Simulation summary

amorphous InGaZnO_x (In/Ga/Zn molar ratio 1/3/2), O atom (neighbours Ga at 1.92 Å (which has 3 O), Zn at 2.01 Å (5 O), Zn at 2.07 Å (4 O), In at 2.26 Å (6 O); 3.02 Å from the defect) at an O vacancy holding one H (charge 0; as H on metal; the missing O was bonded to 1 In, 1 Ga and 1 Zn; nearest metals Zn at 1.8 Å, Ga at 1.8 Å, In at 2.5 Å, Ga at 3.1 Å and Zn at 3.2 Å) by HSE06 on r2SCAN geometries (remark: a learned potential made the glass; this form is never the stable one in HSE06) => integrated s spin density within the atom's PAW sphere 0.007 electrons, spin-up minus spin-down p occupancy of the atom's PAW sphere 0.050 electrons
non-crystalline InGaZnO$_{4}$ formed by cooling at 3 kelvin per picosecond, In atom (neighbours O at 2.05, 2.14, 2.15, 2.15 and 2.31 Å; nearest metal Zn at 2.97 Å; 2.11 Å from the defect) with the most spin in its sphere at an O vacancy holding one H (charge 0; as H on metal; the missing O was bonded to 3 In; nearest metals In at 2.1 Å, In at 2.1 Å, In at 2.2 Å, Zn at 2.9 Å and Ga at 3.5 Å) by HSE06 on r2SCAN geometries (remark: a learned potential made the glass; it may ionize in a larger cell; this form is never the stable one in HSE06) => integrated s spin density within the atom's PAW sphere 0.044 electrons, spin-up minus spin-down p occupancy of the atom's PAW sphere 0.036 electrons, d spin density integrated over the atom's PAW sphere 0.012 electrons
non-crystalline Ga-Zn oxide of metal composition Ga:Zn = 5:1, O atom (neighbours Ga at 1.77 Å (which has 3 O), Ga at 1.89 Å (5 O); 2.58 Å from the defect) at an O vacancy holding one H (charge 0; as H on metal; the missing O was bonded to 3 Ga; nearest metals Ga at 1.7 Å, Ga at 1.8 Å, Ga at 2.4 Å, Ga at 3.4 Å and Ga at 3.7 Å) by HSE06 on r2SCAN geometries (remark: a learned potential made the glass; this form is never the stable one in HSE06) => integrated s spin density within the atom's PAW sphere 0.003 electrons, spin-up minus spin-down p occupancy of the atom's PAW sphere 0.114 electrons
amorphous InGaZnO_x (In/Ga/Zn molar ratio 1/1/2), Zn atom (neighbours O at 1.98, 1.98, 2.00 and 2.27 Å; nearest metal Ga at 2.83 Å; 2.04 Å from the defect) at an O vacancy (charge +1; the missing O was bonded to 1 In and 2 Zn; nearest metals Zn at 2.0 Å, Zn at 2.3 Å, In at 2.3 Å, Ga at 3.3 Å and Ga at 3.5 Å) by LAK on r2SCAN geometries (remark: a learned potential made the glass; it may ionize in a larger cell; this form is never the stable one in HSE06) => integrated s spin density within the atom's PAW sphere 0.013 electrons, spin-up minus spin-down p occupancy of the atom's PAW sphere 0.004 electrons, d spin density integrated over the atom's PAW sphere 0.003 electrons
amorphous In-Ga-Zn oxide (In:Ga:Zn = 3:1:2), Ga atom (neighbours O at 1.83, 1.83 and 1.86 Å; nearest metal In at 2.78 Å; 1.79 Å from the defect) with the most spin in its sphere at an O vacancy (charge +1; the missing O was bonded to 1 In, 1 Ga and 2 Zn; nearest metals Ga at 1.8 Å, In at 2.0 Å, Zn at 2.6 Å, Zn at 2.8 Å and Zn at 2.9 Å) by HSE06 on r2SCAN geometries (remark: a learned potential made the glass; the structure isn't a minimum in HSE06; this form is never the stable one in HSE06) => integrated s spin density within the atom's PAW sphere 0.072 electrons, spin-up minus spin-down p occupancy of the atom's PAW sphere 0.099 electrons, d spin density integrated over the atom's PAW sphere 0.014 electrons
amorphous InGaZnO_x (In/Ga/Zn molar ratio 10/1/1), In atom (neighbours O at 2.03, 2.09, 2.09 and 2.24 Å; nearest metal In at 3.15 Å; 2.23 Å from the defect) at an O vacancy (charge +1; the missing O was bonded to 3 In and 1 Zn; nearest metals In at 2.2 Å, In at 2.2 Å, Zn at 2.7 Å, In at 2.8 Å and Zn at 3.7 Å) by HSE06 on r2SCAN geometries (remark: a learned potential made the glass; this form is never the stable one in HSE06) => integrated s spin density within the atom's PAW sphere 0.011 electrons, spin-up minus spin-down p occupancy of the atom's PAW sphere 0.012 electrons, d spin density integrated over the atom's PAW sphere 0.007 electrons
amorphous In-Ga-Zn oxide (In:Ga:Zn = 1:2:1), Zn atom (neighbours O at 1.89, 1.92, 1.99 and 2.15 Å; nearest metal In at 2.92 Å; 4.43 Å from the defect) at interstitial H (charge 0; as H on metal; nearest metals Zn at 1.7 Å, Ga at 2.5 Å, Ga at 2.8 Å, Ga at 2.9 Å and In at 2.9 Å) by r2SCAN meta-GGA (remark: a learned potential made the glass; this form is never the stable one in HSE06) => integrated s spin density within the atom's PAW sphere -0.001 electrons, spin-up minus spin-down p occupancy of the atom's PAW sphere 0.001 electrons, d spin density integrated over the atom's PAW sphere 0.006 electrons
amorphous In-Ga oxide (In:Ga = 1:5), Ga atom (neighbours O at 1.82, 1.86, 1.99 and 2.03 Å; nearest metal Ga at 2.81 Å; 1.82 Å from the defect) at an O vacancy (charge +1; the missing O was bonded to 3 Ga; nearest metals Ga at 1.6 Å, Ga at 1.8 Å, Ga at 2.1 Å, Ga at 3.2 Å and Ga at 3.9 Å) by LAK on r2SCAN geometries (remark: a learned potential made the glass; this form is never the stable one in HSE06) => integrated s spin density within the atom's PAW sphere 0.032 electrons, spin-up minus spin-down p occupancy of the atom's PAW sphere 0.048 electrons, d spin density integrated over the atom's PAW sphere 0.014 electrons
amorphous InGaZnO_x (In/Ga/Zn molar ratio 1/3/6), O atom (neighbours Ga at 1.85 Å (which has 4 O), Zn at 2.07 Å (5 O), In at 2.26 Å (5 O), Zn at 2.41 Å (4 O); 2.43 Å from the defect) at an O vacancy (charge +1; the missing O was bonded to 1 Ga and 2 Zn; nearest metals Zn at 1.6 Å, Ga at 1.8 Å, Zn at 2.4 Å, Zn at 2.6 Å and Ga at 2.8 Å) by r2SCAN meta-GGA (remark: a learned potential made the glass; this form is never the stable one in HSE06) => integrated s spin density within the atom's PAW sphere 0.006 electrons, spin-up minus spin-down p occupancy of the atom's PAW sphere 0.079 electrons
amorphous InGaZnO_x (In/Ga/Zn molar ratio 2/1/2), In atom (neighbours O at 2.07, 2.19, 2.26 and 2.61 Å; nearest metal Zn at 2.89 Å; 2.74 Å from the defect) with the most spin in its sphere at an O vacancy holding one H (charge 0; as H on metal; the missing O was bonded to 1 In, 1 Ga and 1 Zn; nearest metals Ga at 1.8 Å, Zn at 1.9 Å, In at 2.7 Å, Zn at 3.0 Å and Zn at 3.3 Å) by r2SCAN meta-GGA (remark: a learned potential made the glass; it may ionize in a larger cell; this form is never the stable one in HSE06) => integrated s spin density within the atom's PAW sphere 0.203 electrons, spin-up minus spin-down p occupancy of the atom's PAW sphere 0.079 electrons, d spin density integrated over the atom's PAW sphere -0.001 electrons
amorphous In-Ga-Zn oxide (In:Ga:Zn = 1:1:4), Ga atom (neighbours O at 1.83, 1.85, 1.85 and 1.87 Å; nearest metal In at 2.86 Å; 3.19 Å from the defect) at interstitial H (charge 0; as H on metal; nearest metals Zn at 1.7 Å, Zn at 1.8 Å, Ga at 3.1 Å, Ga at 3.2 Å and Zn at 3.7 Å) by r2SCAN meta-GGA (remark: a learned potential made the glass; the structure isn't a minimum in HSE06; this form is never the stable one in HSE06) => integrated s spin density within the atom's PAW sphere -0.002 electrons, spin-up minus spin-down p occupancy of the atom's PAW sphere -0.003 electrons, d spin density integrated over the atom's PAW sphere 0.003 electrons
non-crystalline In-Ga oxide of metal composition In:Ga = 1:2, In atom (neighbours O at 2.06, 2.07, 2.09, 2.33 and 2.40 Å; nearest metal Ga at 3.06 Å; 2.02 Å from the defect) at an O vacancy (charge +1; the missing O was bonded to 1 In and 2 Ga; nearest metals Ga at 1.8 Å, Ga at 1.9 Å, In at 2.0 Å, Ga at 3.0 Å and Ga at 3.3 Å) by LAK on r2SCAN geometries (remark: a learned potential made the glass; this form is never the stable one in HSE06) => integrated s spin density within the atom's PAW sphere 0.024 electrons, spin-up minus spin-down p occupancy of the atom's PAW sphere 0.015 electrons, d spin density integrated over the atom's PAW sphere 0.005 electrons